Calculated properties

Calculations on bcc Fe with DFT (PBE) yield a ρ<sub>calc</sub> of 8.167 g/cm^3, an avg. NN distance r<sub>NN</sub> of 2.452 Å, a lattice parameter a of 2.832 Å and a ⟨d⟩ from the Fe site to its 8 NNs of 2.452 Å. As measured, it has a density of 7.86 g/cm³ (pure) and a = 2.867 Å (α, bcc).
Calculations on FeMn2CSn (P4/mmm) (at 2 GPa) with DFT (PBE) yield a calculated energy band gap of 0.0 eV.
Calculations on KV2O5 (Pmmn) with MACE-MPA-0 (machine-learned potential) yield a lowest optical-branch frequency at the BZ center (negative for an imaginary mode) of -172.7 cm⁻¹.
Calculations on Ga4Al3As6Sb (I-4m2) with MACE-MPA-0 (machine-learned potential) yield a volume of 24 Å³ per atom.